Calculations on orthorhombic Li₆Sr₃Pb₅ in Immm with r2SCAN yield a Drude plasma frequency of 2.83 eV, a root-mean-square Fermi velocity of 5.01 ×10⁵ m/s, a ρλ of 32.5 ×10⁻¹⁶ Ω m², a lowest Drude plasma frequency of 2.07 eV, a maximum plasma frequency of 3.16 eV and a resistivity–mean free path product along the best axis of 25.3 ×10⁻¹⁶ Ω m².
Calculations on tetragonal Fr₃Ag₂Br₇ in I4/mmm with r2SCAN+rVV10 yield a Drude plasma frequency of 2.25 eV, a root-mean-square Fermi velocity of 5.85 ×10⁵ m/s, a ρλ of 57.6 ×10⁻¹⁶ Ω m², a lowest Drude plasma frequency of 0.21 eV, a maximum plasma frequency of 2.75 eV and a resistivity–mean free path product along the best axis of 38.5 ×10⁻¹⁶ Ω m².
Calculations on tetragonal Sr₂PdAg₃Zn₄ in P4̄m2 with r2SCAN yield a Drude plasma frequency of 5.33 eV, a root-mean-square Fermi velocity of 7.27 ×10⁵ m/s, a ρλ of 13.3 ×10⁻¹⁶ Ω m², a lowest Drude plasma frequency of 4.11 eV, a maximum plasma frequency of 5.85 eV and a resistivity–mean free path product along the best axis of 10.9 ×10⁻¹⁶ Ω m².
With r2SCAN, we obtain for orthorhombic Mg₃Au₄In₄ in Immm a Drude plasma frequency of 6.25 eV, a root-mean-square Fermi velocity of 9.77 ×10⁵ m/s, a ρλ of 12.9 ×10⁻¹⁶ Ω m², a lowest Drude plasma frequency of 6.11 eV, a maximum plasma frequency of 6.51 eV and a resistivity–mean free path product along the best axis of 12.1 ×10⁻¹⁶ Ω m².
With r2SCAN, we obtain for Mg2WRh5B2 in P4/mbm a Drude plasma frequency of 3.56 eV, a root-mean-square Fermi velocity of 4.48 ×10⁵ m/s, a ρλ of 18.8 ×10⁻¹⁶ Ω m², a lowest Drude plasma frequency of 2.95 eV, a maximum plasma frequency of 4.54 eV and a resistivity–mean free path product along the best axis of 11.4 ×10⁻¹⁶ Ω m².
Calculations on tetragonal ScTi₂Nb in P4/mmm with r2SCAN yield a Drude plasma frequency of 3.20 eV, a root-mean-square Fermi velocity of 2.23 ×10⁵ m/s, a ρλ of 11.6 ×10⁻¹⁶ Ω m², a lowest Drude plasma frequency of 2.98 eV, a maximum plasma frequency of 3.30 eV and a resistivity–mean free path product along the best axis of 10.5 ×10⁻¹⁶ Ω m².
Calculations on cubic NbNiCuAl in F4̄3m with r2SCAN yield a Drude plasma frequency of 4.49 eV, a root-mean-square Fermi velocity of 4.40 ×10⁵ m/s and a ρλ of 11.3 ×10⁻¹⁶ Ω m².
Calculations on Y6CoTe2 in Amm2 with r2SCAN+rVV10 yield a Drude plasma frequency of 1.46 eV, a root-mean-square Fermi velocity of 1.66 ×10⁵ m/s, a ρλ of 41.3 ×10⁻¹⁶ Ω m², a lowest Drude plasma frequency of 0.90 eV, a maximum plasma frequency of 2.03 eV and a resistivity–mean free path product along the best axis of 22.5 ×10⁻¹⁶ Ω m².
With r2SCAN, we obtain for BaCa2 in C2/m a Drude plasma frequency of 1.55 eV, a root-mean-square Fermi velocity of 2.76 ×10⁵ m/s, a ρλ of 63.3 ×10⁻¹⁶ Ω m², a lowest Drude plasma frequency of 1.18 eV, a maximum plasma frequency of 2.09 eV and a resistivity–mean free path product along the best axis of 39.6 ×10⁻¹⁶ Ω m².
With r2SCAN, we obtain for orthorhombic La₂In₅Ge in Pbam a Drude plasma frequency of 4.48 eV, a root-mean-square Fermi velocity of 6.85 ×10⁵ m/s, a ρλ of 18.2 ×10⁻¹⁶ Ω m², a lowest Drude plasma frequency of 4.41 eV, a maximum plasma frequency of 4.54 eV and a resistivity–mean free path product along the best axis of 17.9 ×10⁻¹⁶ Ω m².
With r2SCAN, we obtain for antiperovskite Ni₃InN a Drude plasma frequency of 3.04 eV, a root-mean-square Fermi velocity of 3.69 ×10⁵ m/s and a ρλ of 20.5 ×10⁻¹⁶ Ω m².
Calculations on monoclinic Fe₂RhPt₂ in C2/m with r2SCAN yield a Drude plasma frequency of 4.76 eV, a root-mean-square Fermi velocity of 4.59 ×10⁵ m/s, a ρλ of 12.7 ×10⁻¹⁶ Ω m², a lowest Drude plasma frequency of 4.57 eV, a maximum plasma frequency of 5.04 eV and a resistivity–mean free path product along the best axis of 11.7 ×10⁻¹⁶ Ω m².
With r2SCAN, we obtain for tetragonal Sc₅Mg₂Cu₂Ag in P4/mbm a Drude plasma frequency of 3.03 eV, a root-mean-square Fermi velocity of 2.81 ×10⁵ m/s, a ρλ of 16.8 ×10⁻¹⁶ Ω m², a lowest Drude plasma frequency of 2.36 eV, a maximum plasma frequency of 4.05 eV and a resistivity–mean free path product along the best axis of 10.3 ×10⁻¹⁶ Ω m².
Calculations on WNi3Pd2 in Cmmm with r2SCAN yield a Drude plasma frequency of 3.10 eV, a root-mean-square Fermi velocity of 2.95 ×10⁵ m/s, a ρλ of 18.2 ×10⁻¹⁶ Ω m², a lowest Drude plasma frequency of 2.77 eV, a maximum plasma frequency of 3.27 eV and a resistivity–mean free path product along the best axis of 16.0 ×10⁻¹⁶ Ω m².
With r2SCAN, we obtain for Ti3CrCo2 in P4/mmm a Drude plasma frequency of 3.64 eV, a root-mean-square Fermi velocity of 3.37 ×10⁵ m/s, a ρλ of 13.5 ×10⁻¹⁶ Ω m², a lowest Drude plasma frequency of 3.12 eV, a maximum plasma frequency of 3.87 eV and a resistivity–mean free path product along the best axis of 12.0 ×10⁻¹⁶ Ω m².
Calculations on Zr2MnAl3 in R-3m with r2SCAN yield a Drude plasma frequency of 1.95 eV, a root-mean-square Fermi velocity of 1.83 ×10⁵ m/s, a ρλ of 27.1 ×10⁻¹⁶ Ω m², a lowest Drude plasma frequency of 1.73 eV, a maximum plasma frequency of 2.31 eV and a resistivity–mean free path product along the best axis of 20.4 ×10⁻¹⁶ Ω m².
With r2SCAN, we obtain for cubic HfRhIrZn in F4̄3m a Drude plasma frequency of 2.72 eV, a root-mean-square Fermi velocity of 6.55 ×10⁵ m/s and a ρλ of 47.4 ×10⁻¹⁶ Ω m².
With r2SCAN, we obtain for orthorhombic Ag₂Ta₃TeS₆ in Amm2 a Drude plasma frequency of 2.16 eV, a root-mean-square Fermi velocity of 3.43 ×10⁵ m/s, a ρλ of 37.7 ×10⁻¹⁶ Ω m², a lowest Drude plasma frequency of 1.77 eV, a maximum plasma frequency of 2.33 eV and a resistivity–mean free path product along the best axis of 32.8 ×10⁻¹⁶ Ω m².
With r2SCAN, we obtain for orthorhombic MgPd₃Au₂ in Cmmm a Drude plasma frequency of 5.38 eV, a root-mean-square Fermi velocity of 8.35 ×10⁵ m/s, a ρλ of 14.8 ×10⁻¹⁶ Ω m², a lowest Drude plasma frequency of 5.10 eV, a maximum plasma frequency of 5.75 eV and a resistivity–mean free path product along the best axis of 13.1 ×10⁻¹⁶ Ω m².
With r2SCAN+rVV10, we obtain for rhombohedral AgBiIn₄Se₈ in R3m a Drude plasma frequency of 0.28 eV, a root-mean-square Fermi velocity of 2.04 ×10⁵ m/s, a lowest Drude plasma frequency of 0.28 eV and a maximum plasma frequency of 0.29 eV.
With r2SCAN, we obtain for hexagonal HfZr₂ in P6̄2m a Drude plasma frequency of 3.67 eV, a root-mean-square Fermi velocity of 4.15 ×10⁵ m/s, a ρλ of 16.2 ×10⁻¹⁶ Ω m², a lowest Drude plasma frequency of 3.60 eV, a maximum plasma frequency of 3.79 eV and a resistivity–mean free path product along the best axis of 13.4 ×10⁻¹⁶ Ω m².
Calculations on tetragonal Cs₆Au₄H in P4/mnc with r2SCAN yield a Drude plasma frequency of 1.21 eV, a root-mean-square Fermi velocity of 2.07 ×10⁵ m/s, a ρλ of 73.5 ×10⁻¹⁶ Ω m², a lowest Drude plasma frequency of 0.97 eV, a maximum plasma frequency of 1.59 eV and a resistivity–mean free path product along the best axis of 44.4 ×10⁻¹⁶ Ω m².
Calculations on Na3Ag4F8 in C2/m with r2SCAN yield a Drude plasma frequency of 1.40 eV, a root-mean-square Fermi velocity of 1.31 ×10⁵ m/s, a ρλ of 44.6 ×10⁻¹⁶ Ω m², a lowest Drude plasma frequency of 0.90 eV, a maximum plasma frequency of 1.90 eV and a resistivity–mean free path product along the best axis of 26.1 ×10⁻¹⁶ Ω m².
Calculations on HfCoIr in Imma with r2SCAN yield a Drude plasma frequency of 3.15 eV, a root-mean-square Fermi velocity of 3.60 ×10⁵ m/s, a ρλ of 19.4 ×10⁻¹⁶ Ω m², a lowest Drude plasma frequency of 2.68 eV, a maximum plasma frequency of 3.45 eV and a resistivity–mean free path product along the best axis of 16.9 ×10⁻¹⁶ Ω m².